Simulation summary

With LAK on r²SCAN geometries, we obtain for AlP (space group F-43m) doped with 7.6×10²⁰ cm⁻³ Ge occupying 3.12% of the P sublattice (periodic array of neutral dopants, at the undoped r2SCAN lattice, site symmetry -43m, no spin-orbit coupling) (remark: not checked against measurements; another form is close in energy, and other methods may prefer it; its carriers are neither clearly free nor bound; the valence band edge is ill-defined) a computed centroid of the majority-spin Ge p-derived in-gap level, measured from the valence band maximum of 0.01 eV, a computed bottom of the majority-spin Ge p level in the gap above the valence band edge of -0.19 eV, a computed upper edge of the majority-spin Ge p in-gap level relative to the VBM of 0.17 eV, an electron filling of the majority-spin germanium p level in the bandgap of 100 % and a localisation on Ge of the majority-spin Ge p defect level in the gap of 30 %.